Calculated properties

Q: What does r2SCAN+rVV10 give for the reaction Ti-O + NH3 → Ti-NH2 + H-O of one molecule with one Ti-O bond in amorphous SrTiO3 (at one 1.92 Å bond picked as typical, with the attacked Ti bonded to 5 O, and the leaving O to 3 Ti and 2 Sr at angles of 84°, 92°, 102° and 114° to the bond, in the product) (remark: a learned potential made the glass; other bonds change too; the attacked bond doesn't fully break)?
A: The net atomic charge on the attacked Ti (Bader) is 2.27 e, the leaving O Bader charge is -1.34 e, the net Bader charge on the reacting molecule's N is -1.48 e and the QTAIM charge of the transferred H atom is 0.65 e.